formula & space group & case & functional & remark & result \\
\hline
ZrPt8 & I4/mmm & - & HSE06 & - & density of states within about 0.4 eV of the Fermi energy 0.671 states/eV per atom \\
H4PbNCl3 & R3 & at 12 GPa & PBEsol & without LO-TO splitting & highest phonon wavenumber at q = 0 (without LO–TO splitting) 3136 cm-1 \\
NaTlSe2 & R3m & - & r2SCAN0 & - & calculated E_gap 1.54 eV \\
Cd2Mg3ZnS6 & P1 & - & r2SCAN & - & lowest Γ-point phonon frequency excluding acoustic modes (imaginary reported as negative) 56.01 cm-1; orientationally averaged electronic relative permittivity εr,∞ 4.522; mean long-wavelength refractive index 2.127 \\